First-principles data

At the HSE06 (relaxed in HSE06) level, N on O's site in amorphous InGaZnO4 (cooled at 270 K/ps) (at an O site originally bonded to Zn at 1.89 Å, Zn at 1.95 Å, Zn at 2.10 Å, In at 2.17 Å) (remark: a learned potential made the glass; not checked against measurements, and a related check on crystals missed; the RPA puts such levels lower in energy; one site in one model) shows a transition level (+/−) below Ec of 1.02 eV.

At the B3LYP-D4/C-PCM level, the third intermediate in the aqueous cleavage of the Si-O bond of Si(OSiH3)2(OCH3)-OSiH3 (a cluster model of SiO2) by water (helped by H3PO4) (3 further explicit waters, etchant at 1 mol/L, associative path; at this point: adduct) shows a length of the Si–O bond to the leaving group of 1.728 Å.

According to DFT-HSE06, Ge replacing Si paired with C replacing Si in alpha-quartz SiO2 (charge +1, spin 1/2, about C1 symmetry, nucleus: Si with 4 O at 1.61 to 1.62 Å, 4.17 Å from the atom with the most spin) (remark: the isotropic part lacks core polarization) has a ²⁹Si HFC Axx (principal value of smallest magnitude) of 0.73 MHz, an intermediate-magnitude principal value of the ²⁹Si hyperfine tensor of 1.24 MHz and a largest-magnitude principal value of the ²⁹Si hyperfine tensor of 1.27 MHz.

At the RPBE level, Mo(110) under 3% of biaxial tension shows a vacuum work function of 4.31 eV.

At the ωB97M-V//PBE0-D3(BJ) level, the gas-phase reaction AlMe2(OMe) → AlMe(OMe) + Me (remark: not checked against measurements) shows a BDE_298 of 356.5 kJ mol⁻¹, a Gibbs free energy change of the reaction at 298 K and 1 bar of 312 kJ mol⁻¹, a Gibbs free energy change of the reaction at 500 K and 1 bar of 281 kJ mol⁻¹ and a Gibbs free energy change of the reaction at 700 K and 1 bar of 250 kJ mol⁻¹.

At the DFT-HSE06 level, interstitial H near the interface of Al2O3 on Si(001) (6.4 Å into the amorphous Al2O3 from interface 2, the lower (001) face of Si against Al2O3, bonded to 1 O at charge +1, bonded to 2 Al at charge -1) (remark: one site in one model; this method missed its lab check) shows an E(+1/-1) − EV, with EV of Si of 0.92 eV, an E_CBM(Si) − ε(+1/-1) of 0.21 eV, an E(+1/-1) − EV, with EV of amorphous Al2O3 of 3.83 eV and a trap depth below the conduction band of amorphous Al2O3, +1/-1 transition of 1.61 eV.

At the DD-PBE0 level, one added water molecule (whole or as two hydroxyls) in amorphous In-Zn oxide (In:Zn = 1:3) (at a site beside a void where it rests at charge 0 as two hydroxyls, with O bonded to Zn at 2.00 Å, Zn at 2.02 Å, Zn at 2.04 Å, and O bonded to In at 2.16 Å, Zn at 2.21 Å, Zn at 2.26 Å, Fermi level at the conduction band minimum, against water vapour) (remark: a learned potential made the glass; not checked against measurements, and a related check on crystals missed; without dispersion; one site in one model) shows a formation energy of the defect in the 0 charge state of -0.79 eV.

At the r2SCAN-D4//ωB97X-D3(BJ) level, gaseous As(NMe2)2 (name: bis(dimethylamido)arsenic) (remark: not checked against measurements) shows a vertical IE of 6.31 eV, an ionization energy (adiabatic) of 5.81 eV, a vertical electron affinity EA_v of 0.28 eV, an adiabatic electron affinity (EA_a) of 0.76 eV and an E(neutral) − E(anion) at the anion's equilibrium geometry of 1.12 eV.

At the ωB97M-V//PBE0-D3(BJ) level, the gas-phase reaction SiCl3(NMe2) → SiCl3 + NMe2 (remark: not checked against measurements) shows a BDE_298 of 411.3 kJ mol⁻¹, a Gibbs free energy change of the reaction at 298 K and 1 bar of 356 kJ mol⁻¹, a Gibbs free energy change of the reaction at 500 K and 1 bar of 317 kJ mol⁻¹ and a Gibbs free energy change of the reaction at 700 K and 1 bar of 279 kJ mol⁻¹.

According to rev-vdW-DF2 on r2SCAN+rVV10 geometries, the reaction P-O + HF → P-F + H-O of one molecule with one P-O bond in P-doped silica glass (PSG, atomic P/Si = 1/8, Si32P4O74 supercell) (at one 1.58 Å bond picked for a low transition state, with the attacked P bonded to 4 O, and the leaving O to 1 P and 1 Si at an angle of 137° to the bond) (remark: the same calculation in r2SCAN+rVV10 missed its lab check on reaction energies; the glass is a bond-switching model) has a reaction energy relative to the gas-phase molecule and the pristine glass (negative = exothermic) of -0.53 eV.

According to LAK on r2SCAN geometries, a Zn atom (bonded to 4 O at 1.95 to 2.06 Å) (the higher in coupling of 2 such) in amorphous phase of In-Ga-Zn-O with 2:1:3 cation stoichiometry (defect-free, quenched sample 1) (remark: such values missed their lab check; a learned potential made the glass) has an electric quadrupole interaction constant C_Q(⁶⁷Zn) of 27.3 MHz.

According to rev-vdW-DF2//r2SCAN+rVV10, the reaction N-H* + HfCp(OMe)3 → N-Hf(C5H5)(OMe)2* + MeOH (HfCp(OMe)3 = (cyclopentadienyl)trimethoxohafnium) at a full inhibitor layer of acetylacetone (enol) (bound by Hacac + NH2* → C5H7O2* + NH3; 3.4 per nm²) on amorphous Si3N4 with 4.3 NH2 and 4.3 NH per nm² (1.16 nm² cell) (remark: not checked against measurements; from a constrained structure, not a true saddle; its edge-sharing tetrahedra may be unusually reactive; one patch of a glass that a learned potential made; the slab has a lower form) has a transition-state energy relative to the separated reactants of 3.95 eV, a transition-state energy relative to the adsorbed state of 4.74 eV and a ΔETS = ETS(with inhibitor) − ETS(without inhibitor), best site on each surface of 4.33 eV.